N₃NbVZr (space group Fmm2, orthorhombic)
functional: PBE
net spin moment: 0.0 Bohr magnetons per atom

CHf₃N₃V (space group Amm2, orthorhombic), +3% shear, axes [010] and [001]
functional: LDA
net spin moment: 0.0 Bohr magnetons per atom